Simulation summary

Al on the Cu site at the (112)[1-10] symmetric tilt grain boundary in θ-CuAl2, Γ = 1/0.83 nm⁻² (antisite atoms); DFT-r2SCAN (remark: not checked against measurements; the fracture surfaces are metastable); E_seg(free surface) − E_seg(interface) per antisite atom in the Rice-Wang model, with E_seg negative if bound and the surface site the one left by cleavage: -0.27 eV; change in the work of separation per area (antisite atom left where the cleavage finds it): -0.05 J/m²; free-surface segregation energy from a substitutional site in bulk CuAl2 (negative if bound) (antisite atom left where the cleavage finds it): -0.47 eV
Co substituting for Si at the coincidence interface of B20 CoSi(001) with Ti-terminated TiN(111), one antisite atom per 1.15 nm², matched at 6:15 surface cells, rotated by 0°, TiN strained by 1.5% and -2.4%; DFT-PBEsol (remark: the same calculation in r2SCAN missed its lab check; an idealized interface, with no sites tried inside the TiN; the interface was relaxed in a higher electronic state; the conductor would break within itself first); work-of-separation change per antisite atom, Rice–Wang, TiN fracture surface (embrittling if negative): 2.29 eV
C54 TiSi2 with Si substituted on Ti sites at the (131) twin boundary, one antisite atom per 0.73 nm², with a the shortest axis and c the longest; DFT-PBEsol (remark: not checked against measurements); E_seg(free surface) − E_seg(interface) per antisite atom in the Rice-Wang model, with E_seg negative if bound and the surface site the one left by cleavage: -0.39 eV
Ti substituting for Si at the metastable form of the coincidence interface of C54 TiSi2(001) with N-terminated wurtzite AlN(000-1), one antisite atom per 0.79 nm², matched at 4:9 surface cells, rotated by 0.1°, AlN strained by 2.5% and 1.9%, with a the shortest axis and c the longest; DFT-r2SCAN (remark: this method missed its lab check; an idealized interface, with no sites tried inside the AlN; the clean interface may be only metastable; the fracture surfaces are metastable; the conductor would break within itself first); work-of-separation change per antisite atom, Rice–Wang, TiSi2 fracture surface (embrittling if negative): 0.46 eV; ΔW_sep/A, antisite atom on the TiSi2 fracture surface: 0.09 J m⁻²
Si substitution for Ni at the (110) TB in MnP-type NiSi, Γ = 1/0.68 nm⁻² (antisite atoms); DFT-PBEsol (remark: not checked against measurements; the fracture surfaces are metastable); Rice-Wang change in work of separation per antisite atom, with the antisite atom at its most stable site on either fracture surface (negative = embrittling): -1.83 eV
Co occupying a Si site at the coincidence-site-lattice Σ5 (310)[001] symmetric tilt boundary in fluorite CoSi2, Γ = 1/0.89 nm⁻² (antisite atoms); DFT-PBEsol (remark: not checked against measurements; the fracture surfaces are metastable); E_seg(free surface) − E_seg(interface) per antisite atom in the Rice-Wang model, with E_seg negative if bound and the surface site the one left by cleavage: -0.51 eV
Ti substituting for Si at the coincidence interface of C54 TiSi2(001) with Ta-terminated WC-type TaN(0001), one antisite atom per 1.38 nm², matched at 7:19 surface cells, rotated by 4.2°, TaN strained by -1.2% and -1.8%, with a the shortest axis and c the longest; RPBE (remark: the same calculation in r2SCAN missed its lab check; an idealized interface, with no sites tried inside the TaN; the conductor would break within itself first); work-of-separation change per antisite atom, Rice–Wang, TiSi2 fracture surface (embrittling if negative): -0.62 eV
substitutional Si on Mo sites at the MoSi2(110)/TiN(111) interface (tetragonal MoSi2, N-terminated TiN), one antisite atom per 0.71 nm², 4:9 coincidence of surface cells, 0.1° rotation, TiN strained by 0.9% and 0.6%; DFT-PBEsol (remark: the same calculation in r2SCAN missed its lab check; an idealized interface, with no sites tried inside the TiN; the fracture surfaces are metastable); work-of-separation change per antisite atom, Rice–Wang, TiN fracture surface (embrittling if negative): -2.84 eV
substitutional Al at the Ni site of the Σ5 (310)[001] symmetric tilt grain boundary in CsCl-type NiAl, Γ = 1/0.78 nm⁻² (antisite atoms); DFT-PBEsol (remark: not checked against measurements); Rice-Wang change in work of separation per antisite atom, with the antisite atom at its most stable site on either fracture surface (negative = embrittling): -1.17 eV
Al_Sc substitutional defect at the coincidence-site interface of Al3Sc(111) and TiN(111), the latter Ti-terminated, one antisite atom per 0.87 nm², 1:4 coincidence of surface cells, 0° rotation, TiN strained by -3.4% and -3.4%; DFT-r2SCAN (remark: this method missed its lab check; an idealized interface, with no sites tried inside the TiN; the conductor would break within itself first); work-of-separation change per antisite atom, Rice–Wang, Al3Sc fracture surface (embrittling if negative): 0.71 eV; ΔW_sep/A, antisite atom on the Al3Sc fracture surface: 0.13 J m⁻²
Si substituting for Mo at the tetragonal MoSi2(110)/Ta-terminated WC-type TaN(0001) coincidence interface, one antisite atom per 0.71 nm², 4:9 coincidence of surface cells, 0.1° rotation, TaN strained by 2.8% and 2.5%; DFT-r2SCAN (remark: this method missed its lab check; an idealized interface, with no sites tried inside the TaN; the host has moments that may be an artifact; the conductor would break within itself first); work-of-separation change per antisite atom, Rice–Wang, MoSi2 fracture surface (embrittling if negative): -0.45 eV; ΔW_sep/A, antisite atom on the MoSi2 fracture surface: -0.10 J m⁻²
W substituting for Si at the coincidence interface of tetragonal WSi2(110) with Ti-terminated TiN(111), one antisite atom per 0.71 nm², matched at 4:9 surface cells, rotated by 0.2°, TiN strained by 1.2% and 0.4%; DFT-r2SCAN (remark: this method missed its lab check; an idealized interface, with no sites tried inside the TiN; the conductor would break within itself first); work-of-separation change per antisite atom, Rice–Wang, TiN fracture surface (embrittling if negative): 2.61 eV; ΔW_sep/A, antisite atom on the TiN fracture surface: 0.59 J m⁻²
scandium on Al sites in the Al3Sc(111) / N-terminated WC-type TaN(0001) coincidence interface, one antisite atom per 0.87 nm², 1:4 coincidence of surface cells, 0° rotation, TaN strained by -1.6% and -1.6%; DFT-PBEsol (remark: the same calculation in r2SCAN missed its lab check; an idealized interface, with no sites tried inside the TaN; the conductor would break within itself first; the fracture surfaces are metastable); work-of-separation change per antisite atom, Rice–Wang, TaN fracture surface (embrittling if negative): -2.66 eV
Si substituting for W at the coincidence interface of tetragonal WSi2(110) with Ta-terminated WC-type TaN(0001), one antisite atom per 0.71 nm², matched at 4:9 surface cells, rotated by 0.2°, TaN strained by 3.1% and 2.3%; DFT-r2SCAN (remark: this method missed its lab check; an idealized interface, with no sites tried inside the TaN; the host has moments that may be an artifact; the conductor would break within itself first); work-of-separation change per antisite atom, Rice–Wang, TaN fracture surface (embrittling if negative): -1.39 eV; ΔW_sep/A, antisite atom on the TaN fracture surface: -0.31 J m⁻²
substitutional Al at the Ru site of the Σ5 (310)[001] symmetric tilt grain boundary in CsCl-type RuAl, Γ = 1/0.84 nm⁻² (antisite atoms); DFT-PBEsol (remark: not checked against measurements); Rice-Wang change in work of separation per antisite atom, with the antisite atom at its most stable site on either fracture surface (negative = embrittling): -1.12 eV
Al substituting for Sc at the Σ3 (112)[1-10] symmetric tilt grain boundary in L12 Al3Sc, one antisite atom per 1.64 nm²; DFT-r2SCAN (remark: not checked against measurements; the host has moments that may be an artifact; the cut leaves faces that lie above the crystal's plain ones); Rice-Wang change in work of separation per antisite atom, with the antisite atom at its most stable site on either fracture surface (negative = embrittling): -0.91 eV; antisite-induced change in the work of separation per area, most stable site on either fracture surface: -0.09 J m⁻²; antisite free-surface segregation energy, preferred site on either fracture surface vs bulk Al3Sc substitutional site (negative if favourable): -2.63 eV
Mo substituting for Si at the coincidence interface of tetragonal MoSi2(110) with bcc Ta(110), a single antisite atom per 1.06 nm², 3:7 in-plane cell ratio, misoriented by 24.7°, Ta strained 1.4%/-3.1%; RPBE (remark: the same calculation in r2SCAN missed its lab check; an idealized interface, with no sites tried inside the Ta; the conductor would break within itself first); work-of-separation change per antisite atom, Rice–Wang, MoSi2 fracture surface (embrittling if negative): -0.92 eV
Ru substituting for Al at the coincidence interface of RuAl(110) with Ta-terminated WC-type TaN(0001), one antisite atom per 1.51 nm², matched at 6:10 surface cells, rotated by 24.7°, TaN strained by 1.6% and -0.5%; DFT-PBEsol (remark: the same calculation in r2SCAN missed its lab check; an idealized interface, with no sites tried inside the TaN; the conductor would break within itself first); work-of-separation change per antisite atom, Rice–Wang, RuAl fracture surface (embrittling if negative): 0.91 eV
substitutional Ir at the Al site of the Σ5 (310)[001] symmetric tilt grain boundary in CsCl-type IrAl, Γ = 1/0.85 nm⁻² (antisite atoms); DFT-r2SCAN (remark: not checked against measurements); Rice-Wang change in work of separation per antisite atom, with the antisite atom at its most stable site on either fracture surface (negative = embrittling): 1.16 eV; antisite-induced change in the work of separation per area, most stable site on either fracture surface: 0.22 J m⁻²; antisite free-surface segregation energy, preferred site on either fracture surface vs bulk IrAl substitutional site (negative if favourable): -0.60 eV
Mo substituting for Si at the coincidence interface of tetragonal MoSi2(110) with N-terminated wurtzite AlN(000-1), one antisite atom per 0.71 nm², 4:9 coincidence of surface cells, 0.1° rotation, AlN strained by -2.8% and -3.1%; RPBE (remark: the same calculation in r2SCAN missed its lab check; an idealized interface, with no sites tried inside the AlN; the conductor would break within itself first; the fracture surfaces are metastable); work-of-separation change per antisite atom, Rice–Wang, MoSi2 fracture surface (embrittling if negative): -0.76 eV
Sc substituting for Al at the metastable form of the coincidence interface of Al3Sc(111) with N-terminated wurtzite AlN(000-1), one antisite atom per 1.16 nm², matched at 4:13 surface cells, rotated by 13.9°, AlN strained by 3.2% and 3.2%; RPBE (remark: the same calculation in r2SCAN missed its lab check; an idealized interface, with no sites tried inside the AlN; the clean interface may be only metastable; the fracture surfaces are metastable; a lower, rearranged form isn't counted; the conductor would break within itself first); work-of-separation change per antisite atom, Rice–Wang, Al3Sc fracture surface (embrittling if negative): 0.29 eV
Cu substituting for Al at the coincidence interface of Al-terminated θ-CuAl2(001) with O-terminated α-quartz SiO2(0001), one antisite atom per 1.08 nm², 3:5 coincidence of surface cells, 15° rotation, SiO2 strained by 3.5% and -0.4%; DFT-r2SCAN (remark: this method missed its lab check; an idealized interface, with no sites tried inside the SiO2; the partner has distorted; a lower structure may exist; the conductor would break within itself first; the fracture surfaces are metastable; the bare oxygen-rich face may have a lower form); work-of-separation change per antisite atom, Rice–Wang, CuAl2 fracture surface (embrittling if negative): 0.21 eV; ΔW_sep/A, antisite atom on the CuAl2 fracture surface: 0.03 J m⁻²
Ti substituting for Si at the coincidence interface of C54 TiSi2(001) with two sheets of graphene, one antisite atom per 0.59 nm², matched at 1:4 surface cells, rotated by 0.1°, graphene strained by -2.8% and -3.4%, with a the shortest axis and c the longest; r²SCAN+rVV10 (remark: the same calculation in r2SCAN missed its lab check; an idealized interface, with no sites tried inside the graphene); work-of-separation change per antisite atom, Rice–Wang, TiSi2 fracture surface (embrittling if negative): -0.13 eV; ΔW_sep/A, antisite atom on the TiSi2 fracture surface: -0.04 J m⁻²
Al substituting for Ni at the coincidence interface of NiAl(110) with Ru(0001), one antisite atom per 0.93 nm², matched at 8:15 surface cells, rotated by 30°, Ru strained by -0.2% and -2.2%; DFT-PBEsol (remark: the same calculation in r2SCAN missed its lab check; an idealized interface, with no sites tried inside the Ru; the conductor would break within itself first); work-of-separation change per antisite atom, Rice–Wang, NiAl fracture surface (embrittling if negative): 0.21 eV